With the RPA on a reaction (on r2SCAN's orbitals), we obtain for hexagonal CuPbY in P6_3mc, no. 186 an energy given off on taking up solid S by the RPA of 2.98 eV per S atom.